Compound & Space group & Case & Method & Remark & Result \\
\hline
HfO$_{2}$/SiO$_{2}$ gate stack on Si$_{0.75}$Ge$_{0.25}$(001) biaxially strained to Si & - & Ge atom (bonded to 3 Si at 2.40 to 2.48 Å; 2.0 Å from the defect's centre; 7.4 Å into the Si0.75Ge0.25 from the Si0.75Ge0.25/SiO2 interface at the channel's lower face) at a Si vacancy (charge -1; spin moment 1 μB; 7.3 Å into the Si0.75Ge0.25 from the Si0.75Ge0.25/SiO2 interface at the channel's upper face) in a stack & PBEsol ΔSCF on HSE06 geometries & atoms' shifts narrowly missed their lab check; one small model of the interface; the alloy is an ordered stand-in & ΔE$_{B}$^initial(Ge 2p) vs. the same atom without the defect -0.62 eV; final-state component of the Ge 2p CLS vs. the same atom in the defect-free cell -0.20 eV \\
amorphous InGaO_x (In/Ga = 3/1) & - & In atom (bonded to 5 O; 3.76 Å from the defect) at interstitial H (charge -1; as H on metal; nearest metals In at 1.7 Å, In at 2.0 Å, In at 3.0 Å, In at 3.3 Å and In at 3.4 Å) & r2SCAN meta-GGA & not checked against measurements; a learned potential made the glass; usually not the lowest form at this charge; without the cell's charged background, about 0.2 eV higher per unit of positive charge; with the core hole its sign may differ & initial-state In 1s core-level binding energy shift relative to the In average in the defect-free film -0.31 eV; initial-state indium 1s core-electron binding energy minus that of the same atom without the defect 0.03 eV \\
decomposition of *(CH3)2NNH2 to *N(CH3)2 and *NH2 on NH-modified Ir(111) (NH coverage 7.8 nm⁻²) & - & 1.03 nm² cell & harmonic transition-state theory on r2SCAN+rVV10//rev-vdW-DF2 & the same calculation in rev-vdW-DF2 missed its lab check on clean surfaces' barriers; the layer has a lower arrangement that the search missed; any barrier to entering the layer is left out; may be too fast, as any rise to the separated fragments isn't counted & log10(reaction probability per collision from the gas) at 300 °C, site blocking by the layer ignored -2.6 \\
wurtzite (B4) ZnO with a bare (10$\bar{1}$0) surface & - & N atom (in C6H18N3Zr; bonded to 2 C and Zr) of the adsorbed product of the step Zr(NMe2)4 → Zr(NMe2)3* + NMe2*, θ = 0.75 nm⁻² & r2SCAN+rVV10 & the product may have lower forms & shortest N–C bond length 1.44 angstrom; longest N–C bond length 1.45 angstrom; nitrogen–zirconium bond length 2.07 angstrom; z − z(top heavy atom of the adsorbate-free surface) 3.5 angstrom \\
O vacancy in the near-interface region of SiO$_{2}$ on polar-face 4H-SiC & - & 3.1 Å into the amorphous SiO2 from interface 1, the Si face, (0001), of 4H-SiC against SiO2, total charge 0, reaction: Si-Si + a free H atom → Si• + H-Si, or a bridge of H & RPBE & one path at one site in one model; the reactants have a lower arrangement; not checked against measurements & forward reaction barrier 0.35 eV; energy difference between final and initial states, E$_{f}$ − E$_{i}$ -1.37 eV \\
bare Al(111) & - & C atom (in C8H13Pt; bonded to 3 H and C) of the adsorbed product of the step Pt(MeCp)Me3 → Pt(MeCp)Me2* + Me*, coverage 0.91 per nm² & PBEsol ΔSCF on r2SCAN+rVV10 geometries & its lab check passed, but had no case like this; the product may have lower forms; the hole is probably overscreened in this small cell; a charge-transfer final state, so the main line may lie higher & E$_{B}$(C 1s) (E$_{F}$ = 0, calibrated to one experimental line) 285.60 eV \\
non-crystalline In–Ga–Zn oxide with [In]:[Ga]:[Zn] = 1:3:6 & - & H atom (neighbours Zn at 1.62 Å (which has 3 O), Zn at 1.92 Å (4 O); nearest O at 2.50 and 2.64 Å) at an O vacancy with one H 2.4 Å away (charge 0; as H on metal; the missing O was bonded to 1 Ga and 2 Zn; the metals nearest to the vacant site are Zn at 1.6 Å, Ga at 1.8 Å, Ga at 2.7 Å, Zn at 2.9 Å and Zn at 3.4 Å) & HSE06 on r2SCAN geometries & a learned potential made the glass; this form is never the stable one in HSE06 & s-orbital spin population in the atom's PAW sphere 0.008 electrons \\
MgZnO2 (Pmc21) with Ga on 6.25% of the Zn sites (1.3×10²¹ cm⁻³) & - & ordered alloy, periodic array of neutral dopants, at the undoped r2SCAN lattice, no spin-orbit coupling & r2SCAN meta-GGA & not checked against measurements & height of the Fermi level above the conduction band bottom in the undoped crystal with the same free-electron density and a uniform neutralising background 1.101 eV \\
hydroxylated m-HfO$_{2}$($\bar{1}$11) with 2.3 terminal and 2.3 bridging OH groups per nm² & - & band of the antisymmetric C-H stretch of CH2 bonded to two C (mixed with the antisymmetric C-H stretch of CH2 bonded to C and Si; one mode per cell) at the reacting site after the step O-H* + Si(nPr)Cl3 → O-Si(nPr)Cl2* + HCl, cell area 1.3 nm² & rev-vdW-DF2 & the product may have lower forms & mean internuclear distance r of the bonds taking part in the stretch 1.104 angstrom \\
S-doped InSb (F-43m, 9.0×10²⁰ cm⁻³, 6.25% of Sb sites substituted) & - & without spin-orbit coupling, r2SCAN+rVV10 cell size and shape kept as before doping, periodically spaced neutral dopants & LAK on r2SCAN geometries & not checked against measurements & rigid-band Fermi level above the CBM of the pristine host at the same electron density 0.999 eV; Fermi-level density of states N(E$_{F}$) for the same number of electrons in rigid host bands 4.1e+21 per eV per cm³ \\
clean Mo(110) surface & - & C atom (in C14H20HfO; bonded to 2 C and Hf, and to Mo of the surface) of reacted Hf(MeCp)2Me(OMe) (rearranged), θ = 0.65 nm⁻² & r2SCAN+rVV10 & other products may be lower & bond length d(C-C) 1.47 angstrom; carbon–hafnium bond length 2.29 angstrom; r(C_ads–Mo_surf) 2.33 angstrom; z − z(top heavy atom of the adsorbate-free surface) 2.2 angstrom \\
5-atom Mg cluster on bare C54-TiSi$_{2}$(001) & - & before reaction with the surface & r2SCAN+rVV10 & this method missed its lab check; rests on an intact structure that is metastable against reacting with the surface; the thin slab distorts; the surface is metastable, as it has a lower form & relative energy of the upright or heaped isomer with respect to the flat-lying isomer 0.37 eV \\
F on O's site in amorphous In-Ga-Zn oxide (In:Ga:Zn = 1:3:2) & - & at an O site originally bonded to Ga at 1.86 Å, Ga at 1.89 Å, In at 2.19 Å, Fermi level at the conduction band minimum, against ½F2 and ½O2 & r2SCAN meta-GGA & a learned potential made the glass; not checked against measurements; one site in one model & E$_{f}$ (q = +1) -0.60 eV \\
perovskite SrHfO$_{3}$ with 1 In and 1 Nb both substituting for Hf per 8 formula units & - & most stable ordering found, relaxed to zero stress, space group P$\bar{1}$, pc axes ordered a ≤ b ≤ c, single domain at 0 K, clamped lattice & DFT-LDA & not checked against measurements & a-axis relative permittivity between −1 and +1 MV/cm 34.3; P$_{a}$(1 MV/cm) − P$_{a}$(0) 2.95 μC cm⁻²; W$_{st}$ (1 MV/cm, E ∥ a) 1.46 J/cm³ \\
rearranged form of amorphous InGaZnO4 with OH, then modified (OH replaced by Cl: 3.4 per nm²) & - & recoil ejection of InCl from the surface, kick along the outward normal to the group InCl as a whole, which has 4 In-O bonds to the surface and whose In lies 1.89 Å below the highest atom, 1.16 nm² cell at 0 K, one trajectory after a recoil of 14.02 eV, the departing fragment being the kicked atoms with any ligands that hung on them, less any that have broken away & r2SCAN molecular dynamics & a learned potential made the glass & retarding force on the leaving fragment at 13.3 fs 4.02 eV/Å; retarding force on the leaving fragment at 25.3 fs 3.62 eV/Å; retarding force on the leaving fragment at 40.3 fs 3.81 eV/Å; retarding force on the leaving fragment at 55.3 fs 4.29 eV/Å; retarding force on the leaving fragment at 73.3 fs 4.12 eV/Å; retarding force on the leaving fragment at 95.8 fs 2.41 eV/Å \\
B1-MgO/B1-ZnO (111) superlattice & - & space group R$\bar{3}$m, 3 then 1 cation planes repeated, stress-free, pseudocubic axes c ≥ b ≥ a & DFT (PBEsol) & the same calculation in PBEsol on the r2SCAN+rVV10 structure missed its lab check & high-frequency dielectric constant along a 3.58; bb component of the electronic dielectric tensor 3.58; optical permittivity ε$_{∞}$ along c 3.58 \\
zinc-blende GaP & F$\bar{4}$3m & (Zn$_\text{Ga}$ + V$_\text{P}$) complex, charge +1, spin 1/2, about C3v symmetry, nucleus: P with 4 Ga at 2.36 Å, 5.79 Å from the atom with the most spin, mean of 6 alike & PBEsol on HSE06 geometries & this charge is never the stable one & N↑ − N↓ in the atom's Voronoi cell 0.005 electrons \\
monoclinic ZrO$_{2}$ & P2$_{1}$/c & (Ga$_\text{Zr}$ + Nb$_\text{Zr}$) complex, charge -1, spin 1/2, about C1 symmetry, nucleus: Nb with 7 O at 1.99 to 2.28 Å, part of the defect and with the most spin & r2SCAN on HSE06 geometries & not checked against measurements & ⁹³Nb quadrupole coupling constant e²Qq/h 118 MHz \\
formation of Ir(SiCl3)Cl2 from IrCl3 and SiCl2 via gas-phase insertion & - & - & ωB97X-D3(BJ) & - & entropy of reaction at 298 K and 1 bar -181.8 J/(mol K); change in zero-point energy on reaction 6.8 kJ/mol \\
NbN & P$\bar{6}$m2 & vacancy-mediated Mn diffusion, at a Nb lattice site with a paired Nb vacancy, rich limits bounded by the pure elements or by spontaneously forming vacancies, no competing compounds included & optB86b-vdW on r2SCAN geometries & the same calculation in r2SCAN missed its lab check; diffusion in real samples may be far faster & diffusion activation energy at the equilibrium vacancy concentration under Nb-rich conditions 6.23 eV; diffusion activation energy at the equilibrium vacancy concentration under N-rich conditions 3.56 eV \\
perovskite SrZrO$_{3}$ with 1 Y and 1 Ta both substituting for Zr per 8 formula units & - & most stable configuration found, fully relaxed, P$\bar{1}$ symmetry, pseudocubic a ≤ b ≤ c & DFT (PBEsol) & not checked against measurements & lattice constant a 4.087 angstrom; b-axis lattice constant 4.097 angstrom; unit cell parameter c 4.103 angstrom; V/f.u. 68.69 Å3; mean interoctahedral B–X–B bond angle 154.5 °; maximum lattice angle deviation from 90° 0.6 ° \\
the reaction SiH3Cl* → SiH2Cl* + H* on Co/Si-terminated CoSi(100) precovered with 1.9 (Cp) per nm² & - & 1.56 nm² cell & r2SCAN+rVV10//rev-vdW-DF2 & the same calculation in rev-vdW-DF2 missed its lab check on clean surfaces' barriers; it may split as it lands; the slab's lower magnetic state isn't used & forward barrier E$_{a}$,fwd, referenced to the adsorbed reactant 0.53 eV \\
amorphous InGaO_x (In/Ga = 1/2) & - & O atom (bonded to 3 Ga; 3.20 Å from the defect) at interstitial H (charge -1; as a hydroxyl; nearest metals Ga at 2.5 Å, Ga at 2.5 Å, Ga at 2.5 Å, Ga at 2.6 Å and In at 2.8 Å) & r2SCAN meta-GGA & not checked against measurements; a learned potential made the glass; metals trap two of the electrons, and in HSE06 such forms are almost never as stable as charge +1; includes a lasting rearrangement of the glass; without the cell's charged background, about 0.2 eV higher per unit of positive charge; with the core hole its sign may differ & initial-state O 1s core-level binding energy shift relative to the O average in the defect-free film 1.01 eV; initial-state oxygen 1s core-electron binding energy minus that of the same atom without the defect 0.58 eV \\
the aqueous cleavage of the Si-H bond of SiH(SiH3)2-H (a cluster model of silicon) by F⁻ & - & no further explicit waters, etchant at 1 mol/L, associative path & ωB97M-V/SMD//B3LYP-D4 & this method missed its lab check; rough, as its top isn't a saddle; with so few waters the barrier may be far off & gas-phase electronic component of the free-energy barrier at 25 °C 205.6 kJ/mol; continuum solvation component of the Gibbs free energy barrier at 25 °C -108.2 kJ/mol; contribution of the zero-point energy change to the free energy of activation at 25 °C -8.3 kJ/mol; thermal enthalpy term ΔH‡_therm of the Gibbs energy of activation at 25 °C 0.8 kJ/mol; entropic contribution (−TΔS‡) to the Gibbs free energy of activation at 25 °C -1.0 kJ/mol \\
clean Cu(111) surface & - & C atom (bonded to 4 Cl) of intact adsorbed CCl4, θ = 1.14 nm⁻² & PBEsol ΔSCF on r2SCAN+rVV10 geometries & not checked against measurements; at best metastable, as a reacted form is lower & C 1s BE shift from C with 4 bonded Cl neighbors in CCl$_{4}$ vapor (WF of the adsorbate-free surface added) -3.14 eV \\
wz-GaN:Mg,Mo with 25% Mg and 8.33% Mo as percentages of all cation sites & - & cell relaxed to zero stress, single Ga$_{32}$Mg$_{12}$Mo$_{4}$N$_{48}$ SQS, lowest-energy polarization inversion path found with no imposed uniformity, 48 f.u. & DFT-LDA & not checked against measurements & energy barrier to polarisation reversal, ΔE$_{b}$ 89.9 meV per formula unit \\
c-Si & - & (Au$_\text{Si}$ + Ge$_\text{Si}$) complex, spin state with total moment 3 μB for defect charge 0 and 2 μB for defect charge -1, metastable form of the defect at charge -1 & HSE06 hybrid DFT & the spin is unsure; the pair isn't bound at some charges & ΔQ (0/-1) 2.46 amu^½ Å; maximum ionic displacement between the 0 and -1 charge states 0.13 angstrom \\
β-Si$_{3}$N$_{4}$(0001) with 6.0 NH$_{2}$/nm² and 6.0 NH/nm² & - & band of the antisymmetric N-H stretch of NH2 bonded to Si (one mode per cell) at the reacting site after the step N-H* + Hf(NMe2)4 → N-Hf(NMe2)3* + HNMe2, cell area 1.5 nm² & DFT (PBEsol) & such values missed their lab check in r2SCAN+rVV10; the product may have lower forms & wave number (harmonic) 3485 cm^-1 \\
a-Ta$_{2}$O$_{5}$ with OH coverage of 4.7 nm⁻² & - & C atom (in C7H12HfNO; bonded to 3 H and N; one of 2 alike) of the adsorbed product of the step O-Hf(C5H5)(NMe2)2* + H2O → O-Hf(C5H5)(NMe2)(OH)* + HNMe2 (earlier: HfCp(NMe2)3 binds at O-H and loses NMe2 as HNMe2), θ = 0.79 nm⁻² & PBEsol ΔSCF on r2SCAN+rVV10 geometries & not checked against measurements; one small patch, and a learned potential made the glass; the surface is metastable, as it has a lower form; the product may have lower forms & ΔBE(C 1s) vs. C bonded to 3 H and 1 N in HfCp(NMe2)3(g) -0.57 eV \\
reaction HfCp2(NH)* → HfCp2N* + H* on Hf/N-terminated HfN(100) & - & - & RPBE//rev-vdW-DF2 & this method puts whole depositions too far uphill; an adsorbate's ring lies on the surface, and has nearly left its metal & energy change of the surface reaction, each species adsorbed on its own 0.15 eV \\
cubic BAs & F-43m & vacancy of As next to interstitial H, charge +1, C3v symmetry, local vibrational mode: the 3rd highest of 3 found about its light atoms, mostly of atoms other than the defect's H, in a phonon gap & HSE06 at r2SCAN's lattice & its lab check passed, but had no case like this & harmonic vibrational frequency (64-site supercell, single k-point) 505 cm^-1 \\
Ta$_{2}$C & P$\bar{3}$m1 & vacancy-mediated Fe diffusion, on the Ta sublattice, in a pair with one Ta vacancy & PBEsol on r2SCAN geometries & not checked against measurements; activation energies built on it missed their lab check & migration energy in the (001) plane 2.82 eV; upper bound on the migration barrier for three-dimensional diffusion 4.35 eV; peak energy of the highest impurity–vacancy exchange step, measured from the most strongly bound impurity–vacancy pair 2.75 eV \\